DFT results

Mn impurity at the (10$\bar{1}$3) symmetric tilt boundary with [1$\bar{2}$10] tilt axis in hexagonal close-packed Ru, 0.67 nm² per solute atom; r2SCAN meta-GGA (remark: not checked against measurements; the host has moments that may be an artifact); surface segregation energy from a substitutional site in bulk Ru, solute left at its as-cleaved site (negative if bound): -0.92 eV